cubic MgO2(110), d_slab = 3.4 Å by PBEsol → ionisation energy 5.85 eV
ScAgSnS3 (scandium silver tin sulfide) [#63], (010) surface, d_slab = 13.7 Å by HISS → ionisation energy 5.74 eV
MgSnO2 (magnesium tin oxide) [#25], ultrathin sheet, 2-layer slab by rVV10 (remark: doubtful) → ionisation energy 4.23 eV
La3Ta2N6 (lanthanum tantalum nitride) [#139], (101) surface, d_slab = 7.9 Å by r2SCAN → ionisation energy 2.35 eV
Mg3 S2 Se1(010) [#71], d_slab = 13.2 Å by TASK → ionisation energy 5.16 eV
Cs2PaF7 (cesium protactinium fluoride) [#15], (001) surface, d_slab = 3.5 Å by HISS → ionisation energy 9.88 eV
Hg1 Po1(10-10) [#152], d_slab = 13.3 Å by PBEsol → ionisation energy 4.48 eV
Ba2InO3F [P4/nmm], (100) surface, 10.4 Å film by optPBE-vdW → ionisation energy 4.31 eV
ScSe2, Y substituting for Sc in a sheet, 1 in 12 by HISS → ionisation energy 7.04 eV
ordered Cd0.8Hg0.2Se0.2Te0.8(010) [#8], d_slab = 6.8 Å by HSE06 → ionisation energy 5.72 eV
ordered In0.25Al0.75As0.75Sb0.25(010) [#8], d_slab = 6.3 Å by PBEsol → ionisation energy 5.19 eV
PbSnTe2 (lead tin telluride) [#38], ultrathin sheet, 1 ML by r2SCAN+rVV10 (remark: doubtful) → ionisation energy 4.17 eV
BaN6 (barium nitride) [#11], (010) surface, d_slab = 10.8 Å by PBEsol → ionisation energy 5.29 eV
ScSbSe2Te, sheet by PBEsol (remark: doubtful) → ionisation energy 4.79 eV
perovskite GdVO3(001), d_slab = 10.5 Å by HSE06 (remark: not the ground state) → ionisation energy 4.25 eV
Mg2TaN3 (magnesium tantalum nitride) [#12], (010) surface, d_slab = 13.9 Å by r2SCAN+rVV10 → ionisation energy 4.72 eV